{"formula": "Ti2Zr", "sg": "P6/mmm, No. 191", "case": "+1% (0001) biaxial strain", "xc": "EAM (force field)", "volume [Å³ per atom]": 19.8}
{"formula": "AgTi2", "sg": "I4/mmm, No. 139", "case": "-1% (001) biaxial strain", "xc": "EAM (force field)", "volume [Å³ per atom]": 17.8}